Q: What does LAK on r²SCAN geometries give for an O atom (neighbours In at 2.10 Å (which has 5 O), In at 2.17 Å (5 O), In at 2.26 Å (6 O), In at 2.35 Å (6 O); 2.31 Å from the defect) at an O vacancy (charge +2; the missing O was bonded to 2 In and 2 Ga; nearest metals In at 2.3 Å, Ga at 2.5 Å, In at 2.6 Å, Ga at 3.0 Å and Ga at 3.3 Å) in amorphous InGaZnO4 of low density (5.53 g/cm³) (remark: such values missed their lab check; a learned potential made the glass)?
A: The ¹⁷O quadrupolar coupling constant C_Q is 2.35 MHz and the electric field gradient asymmetry parameter is 0.76.